Computed values

Crystal, Case, Method, Remark, "Substitutional incorporation energy (C supplied by gaseous CH₄ minus 2 H₂, displaced Si going to crystalline Si) [eV]"
one C atom replacing one Si atom 3.0 Å under the Si-terminated (111) face of NiSi₂, C relaxes off the site, rev-vdW-DF2, "this method missed its lab check on pure metals; a whole plane shifted sideways, so it may depend on the slab's size", 4.76